When one Xe atom in BPSG (Si28B6P4O75 model, Si:B:P = 14:3:2) (static structure, most stable location in one simulation box, center-to-nearest-atom distance in undisturbed glass: 2.86 Å, shortest contact: Xe···O 3.22 Å) is calculated with r²SCAN+rVV10 (remark: the glass is a bond-switching model), the Bader topological charge of Xe is 0.05 e, the maximum atomic displacement of the glass is 1.14 Å, the host strain energy is 0.16 eV and the strain energy remaining after removal of the gas is 0.04 eV.

We ran r²SCAN on r²SCAN+rVV10 geometries on a Xe atom (no bond to the surface) of reacted XeF2 (split into Xe (with no bond to the surface), F (on Ru) and HF (with H from the slab, with no bond to the surface)) on Ru(0001), with a full layer of H in fcc hollows (coverage 0.99 per nm²) (remark: other products may be lower) and found that its Bader effective charge of xenon in the ground state is 0.01 e, its Bader atomic charge q(Xe) in the core-hole final state, hole charge counted is 0.93 e and its extra electrons in the adsorbate's Bader volumes with the core hole relative to the ground state (overestimate of charge transfer) is 0.14.